Task: estimate the HSE06+D3(BJ) result for Sn2HfSe6 (No. 148) (+2.4% [11-20] uniaxial strain).
Answer: theoretical VBM–CBM gap 0.52 eV

Q: What does HSE06 give for Zn3AuCa (No. 107)?
A: The theoretical VBM–CBM gap is 0.00 eV.

Task: estimate the HSE06 result for ordered GaP0.75As0.25 (No. 156) (ε_biax = +0.5% in the (11-20) plane).
Answer: theoretical VBM–CBM gap 1.81 eV
In the lab, GaP0.75As0.25 (alloy, F-43m) shows a band gap of 2.12 eV (300 K, indirect, single-crystal epitaxial film, optical measurement).

Q: What does HSE06 give for ordered Mg0.875Cd0.125O (No. 166) (in the Mg7ZnO8 lattice)?
A: The theoretical VBM–CBM gap is 4.39 eV.

Task: estimate the r2SCAN result for ScHfNbO6 (P-31c).
Answer: theoretical VBM–CBM gap 3.61 eV

Q: What does PBEsol give for Cd4Mg2S3Se3 (No. 156)?
A: The theoretical VBM–CBM gap is 1.03 eV.

Task: estimate the HSE06 result for WTaN (No. 129).
Answer: theoretical VBM–CBM gap 0.00 eV

Task: estimate the HSE06 result for Hf2MgO5 (No. 63).
Answer: theoretical VBM–CBM gap 6.51 eV

Task: estimate the DD-r2SCANH+SOC result for Cd3LiTlO4 (No. 8).
Answer: theoretical VBM–CBM gap 2.62 eV

Task: estimate the r2SCAN result for Cu2AgZn (P4mm).
Answer: theoretical VBM–CBM gap 0.00 eV

Q: What does LDA give for Na3LiTe2 (P-4m2)?
A: The theoretical VBM–CBM gap is 2.26 eV.

Task: estimate the HSE06 result for Sc2SiSe (No. 166).
Answer: theoretical VBM–CBM gap 0.00 eV

Task: estimate the TM result for Ga2AgAu2Sc (No. 164).
Answer: theoretical VBM–CBM gap 0.00 eV

Task: estimate the B1WC result for InPS2Se2 (No. 5).
Answer: theoretical VBM–CBM gap 2.88 eV

Q: What does vdW-DF-C09 give for CuW2Ta3 (No. 123)?
A: The theoretical VBM–CBM gap is 0.00 eV.

Q: What does DD-r2SCANH give for Cd2SrO3 (No. 71)?
A: The theoretical VBM–CBM gap is 2.01 eV.